r²SCAN run on monoclinic hafnium(IV) oxide (No. 14), Nb–S complex (Nb_Hf–S_O), charge state +1, at the O site coordinated by 3 Hf at 2.04–2.14 Å (remark: such values missed their lab check) finished: O 1s E_B(defective) − E_B(pristine), initial state only, single atom, 3rd highest value of 3 kinds of site at 2.2 Å from the defect centre = 0.19 eV, initial-state O 1s core-level binding energy shift relative to the pristine crystal for an atom 2.2 Å from the defect center (2nd highest value among 3 inequivalent site types at that distance) = 0.43 eV, initial-state O 1s core-level binding-energy shift relative to the perfect crystal (single atom 2.2 Å from the defect center, highest value among 3 inequivalent sites at that distance) = 0.95 eV, initial-state ΔBE(O 1s) vs. defect-free crystal (single atom at r = 2.3 Å from defect center) = 0.35 eV, initial-state ΔBE(O 1s) vs. defect-free crystal (single atom at r = 2.9 Å from defect center) = 0.76 eV, initial-state ΔBE(O 1s) vs. defect-free crystal (single atom at r = 3.1 Å from defect center) = 0.72 eV
optB88-vdW run on moly disulfide (No. 194), 2H, (0001)[11̄00] shear, all other stress components relaxed finished: true shear stress τ at γ = 1.4% = 0.18 GPa, true shear stress τ at γ = 2.4% = 0.31 GPa, true shear stress τ at γ = 3% = 0.36 GPa, true shear stress τ at γ = 3.5% = 0.40 GPa, true shear stress τ at γ = 4.4% = 0.46 GPa, true shear stress τ at γ = 5.2% = 0.48 GPa
r²SCAN run on amorphous In-Ga-Zn oxide (In:Ga:Zn = 3:2:1), O atom (bonded to 3 Ga; 3.88 Å from the defect) at an O vacancy holding two H (charge 0; as two H on metals; the missing O was bonded to 1 In, 1 Ga and 1 Zn; nearest metals Ga at 1.8 Å, Zn at 1.9 Å, In at 2.2 Å, Ga at 3.2 Å and Ga at 3.5 Å) (remark: such values missed their lab check; a learned potential made the glass) finished: ¹⁷O NMR quadrupolar coupling parameter C_Q = 6.17 MHz, electric-field-gradient (EFG) asymmetry η = 0.16
r²SCAN run on ZnTe (F-43m), in tension along [100], other stresses relaxed finished: length of the most stretched Zn–Te bond at 27.5% tensile strain = 2.817 Å
r2SCAN-D4//ωB97X-D3(BJ) run on the gas-phase dissociative ionization e⁻ + TeCl(SMe) → TeCl + SMe⁺ (rearranged) + 2 e⁻ (remark: not checked against measurements) finished: thermodynamic threshold energy at 0 K = 10.19 eV
DD-PBE0 on HSE06 geometries run on elemental silicon, S–Te complex (S_Si–Te_Si), charge +1, spin 1/2, about Cs symmetry, nucleus: Si with 4 Si at 2.35 to 2.36 Å, 3.87 Å from the atom with the most spin (remark: probably depends on the cell's size; sensitive to the k-mesh; the isotropic part lacks core polarization) finished: ²⁹Si isotropic hyperfine coupling constant = -16.6 MHz, axial spin-dipolar term b of the ²⁹Si A-tensor (A∥ = a_iso + 2b) = -0.58 MHz
HSE06 run on 4H-carborundum, Cl–F complex (Cl_C–Fᵢ), 4H, charge state +1, S = 1/2, C(h) site, approx. C1 symmetry finished: sum of C atomic spin populations = 0.25 electrons, sum of Cl atomic spin populations = 0.02 electrons, sum of F atomic spin populations = 0.01 electrons, sum of Si atomic spin populations = 0.72 electrons
r²SCAN run on amorphous 1:3:2 indium-gallium-zinc oxide, Zn atom (bonded to 4 O; 3.73 Å from the defect) at an O vacancy holding one H (charge -1; as H on metal; the missing O was bonded to 2 Ga and 1 Zn; nearest metals Ga at 1.5 Å, Ga at 1.7 Å, Zn at 2.3 Å, Ga at 3.2 Å and Ga at 3.3 Å) (remark: such values missed their lab check; a learned potential made the glass; metals trap two of the electrons, and in HSE06 such forms are almost never as stable as charge +1) finished: ⁶⁷Zn NMR quadrupolar coupling parameter C_Q = -19.8 MHz, electric-field-gradient (EFG) asymmetry η = 0.59
r²SCAN run on ZnTe (space group F-43m) doped with 2.8×10²⁰ cm⁻³ As occupying 1.56% of the Te sublattice, neutral dopants in a periodic supercell, lattice constants fixed at the undoped r2SCAN+rVV10 values, without SOC (remark: the same calculation in HSE06 missed its lab check) finished: upward shift of the absorption onset energy = 0.155 eV, optical m* for p-type carriers = 0.529 m0, ω_p (unscreened) = 0.851 eV
HSE06 ΔSCF on r2SCAN+rVV10 geometries run on bare (1̄11) surface of monoclinic ZrO₂, O atom (bonded to H and O, and to Zr of the surface; donating an H bond to O) of intact adsorbed H2O2, adsorption density 0.75 nm⁻² (remark: its lab check passed, but had no case like this; at best metastable, as a reacted form is lower; less sure, as electrons probably drifted into a level that the hole pulls down) finished: O 1s binding energy (referenced to the vacuum level of the adsorbate-free surface, calibrated to one measured line) = 538.56 eV, O 1s BE shift from the substrate signal = 3.38 eV
r²SCAN run on O vacancy near the interface of SiO₂ on the polar faces of GaN, 1.1 Å into the amorphous SiO2 from interface 2, the N face, (000-1), of GaN against SiO2, total charge 0, reaction: Si-Si + HF → Si-F + H-Si (remark: one path at one site in one model; more than one step, with one saddle converged; not checked against measurements) finished: ΔE_TS vs. neutral site + HF(g) = 1.41 eV
PBEsol ΔSCF on r2SCAN geometries run on gallium monoarsenide, As–B complex (As_Ga–B_Ga), charge +2, atom: B with 4 As at 2.15 to 2.20 Å, part of the defect (remark: such values missed their lab check, which had only other elements; one k-point can split like atoms by about 0.3 eV) finished: B 1s core-level shift with respect to B_Ga in the 0 charge state = 0.48 eV
PBEsol on r2SCAN geometries run on molybdenum (100) (clean starting surface, added nitrogen coverage 1.3 nm⁻²), recoil ejection of Mo from the surface, outward normal recoil of Mo (9 Mo-Mo, 1 Mo-N surface bonds, depth 0.60 Å below the top atom), cell area 0.79 nm², 0 K (remark: the same calculation in r2SCAN missed its lab check on differences between elements' cohesive energies) finished: energy to remove a neutral Mo atom to infinity without relaxation = 8.17 eV
r²SCAN run on zirconium boride (No. 191), Sb incorporated on the B sublattice finished: q_Bader(Sb) = -0.75 e, magnetic moment on the Sb atom = 0 Bohr magnetons, relaxation volume = 19.4 Å3, shortest Sb-B interatomic distance = 2.12 Å, shortest Sb-Zr interatomic distance = 2.69 Å
optB88-vdW//rev-vdW-DF2 run on HCOOH* → CHOH* + O* on Ru(101̄5) with 1.2 chd per nm², 1.69 nm² cell, chd: 1,3-cyclohexadiene (remark: the same calculation in rev-vdW-DF2 missed its lab check on clean surfaces' barriers; any barrier to entering the layer is left out) finished: transition-state energy relative to the gas-phase reactant = -0.48 eV
r2SCAN+rVV10 run on isolated Zn adatom on an h-BN monolayer finished: nearest-neighbor N distance at the saddle point of the minimum-barrier hop = 3.31 Å, saddle-point height over the outermost atom of the clean surface, lowest-energy hopping path = 3.24 Å, Bader charge at the transition state for the most favourable hop = 0.02 e, absolute value of the Hirshfeld-projected spin moment on the adatom, easiest-hop TS = 0.00 Bohr magnetons
r2SCAN molecular dynamics run on W(110), with half a layer of O in threefold hollows (2×1), recoil ejection of WO from the surface, kick along the outward normal to the group WO as a whole with ligands that it shared with its neighbours, which has 10 W-W and 2 O-W bonds to the surface and whose W lies 1.20 Å below the highest atom, 1.13 nm² cell at 0 K, one trajectory after a recoil of 10.74 eV finished: increase in potential energy at t = 16.56 fs = 1.47 eV, increase in potential energy at t = 34.41 fs = 3.35 eV, increase in potential energy at t = 58.41 fs = 5.06 eV, increase in potential energy at t = 82.41 fs = 6.56 eV, increase in potential energy at t = 112.41 fs = 7.76 eV, increase in potential energy at t = 151.41 fs = 8.85 eV
rev-vdW-DF2 run on atomic Cu adsorbed on Al-terminated θ-CuAl2(001) precovered with 5.5 Cu per nm², slab area 1.46 × 10⁻¹⁴ cm² per cell (remark: the surface itself rearranges; an adsorbed state may be short-lived; the layer has a lower arrangement that the search missed) finished: d_min(Cu–Al), adsorbate Cu to surface Al = 2.42 Å, nearest-neighbor distance from adsorbate Cu to surface Cu = 2.44 Å
RPBE on r2SCAN geometries run on Ti on Ni's site in amorphous Ni55W45, mean over sites (remark: not checked against measurements; a learned potential made the glass; only 2 sites gave a value; sites were chosen for an easy hop of the host's atom) finished: solute–vacancy binding energy for an adjacent Ni vacancy (positive = attraction) = 0.07 eV
r2SCAN+rVV10 run on glassy GeSe₂, one NH3 molecule, solute at rest in its lowest-energy site in one amorphous cell, centred 2.62 Å from the nearest atom of the solute-free host, minimum solute–host separation r(N–Ge) = 2.25 Å (remark: a learned potential made the glass) finished: 7th highest guest harmonic frequency in the frozen-host approximation = 640 cm-1, 8th highest guest harmonic frequency in the frozen-host approximation = 610 cm-1, 9th highest guest harmonic frequency in the frozen-host approximation = 310 cm-1, 10th highest guest harmonic frequency in the frozen-host approximation = 220 cm-1, 11th highest guest harmonic frequency in the frozen-host approximation = 210 cm-1, 12th highest guest harmonic frequency in the frozen-host approximation = 170 cm-1
ωB97M-V/C-PCM//B3LYP-D4 run on reaction of HF₂⁻(aq) with the low-k SiOCH model cluster Si(CH₃)(OH)₂-CH₃ that cleaves the Si–C bond, microsolvated with 3 more H2O, 1 mol/L etchant, alternative to the lowest pathway located, D mechanism (remark: this method missed its lab check; rough, as a constrained structure stands in for a saddle) finished: ΔG‡ at 25 °C (maximum rise in G from the reactants or any prior minimum) = 182.7 kJ/mol
rev-vdW-DF2 run on CH₃-covered Rh(100), slab area 1.16 × 10⁻¹⁴ cm² per cell finished: mean adsorption energy per adsorbate at 0.9 per nm² (negative values mean binding) = -2.21 eV, mean adsorption energy per adsorbate at 3.4 per nm² (negative values mean binding) = -2.20 eV, mean adsorption energy per adsorbate at 5.2 per nm² (negative values mean binding) = -2.17 eV, mean adsorption energy per adsorbate at 6.9 per nm² (negative values mean binding) = -2.17 eV, mean adsorption energy per adsorbate at 8.6 per nm² (negative values mean binding) = -2.05 eV, mean adsorption energy per adsorbate at 10.3 per nm² (negative values mean binding) = -1.88 eV
LDA run on bilayer of WSiGeN4 (N-Ge-N-W-N-Si-N from the bottom) on WSi2N4 midway between AbBcBbA BcCaCcB and AbBcBbA CaAbAaC stacking, stacking notation starts at the bottom, capitals mark anions, common in-plane lattice imposed on the layers (remark: not checked against measurements) finished: energy relative to AbBcBbA BcCaCcB stacking = 13.77 meV per unit cell, vdW gap d_vdW (atomic plane to atomic plane) = 3.037 Å, electrostatic potential jump from the vacuum below to the vacuum above = 543.2 mV
r2SCAN molecular dynamics run on OH-terminated a-InGaZnO₄, reconstructed, then dosed with HCl at 0.9 nm⁻², recoil ejection of InCl from the surface, single-trajectory MD, 10.08 eV recoil of the whole InCl group along the outward surface normal, 5 In-O bonds to the surface, In 1.94 Å below the highest atom, 1.16 nm² cell, 0 K, departing fragment including ligands taken along by the kicked atoms and excluding any that broke off (remark: may be off, as the trajectory didn't conserve energy well; a learned potential made the glass) finished: sum of the atomic-sphere magnetic moments of the departing fragment at 176.8 fs = 0.00 Bohr magnetons, sum of the atomic-sphere magnetic moments of the departing fragment at 233.8 fs = 0.00 Bohr magnetons, sum of the atomic-sphere magnetic moments of the departing fragment at 285.92 fs = 0.00 Bohr magnetons, sum of the atomic-sphere magnetic moments of the departing fragment at 342.76 fs = 0.00 Bohr magnetons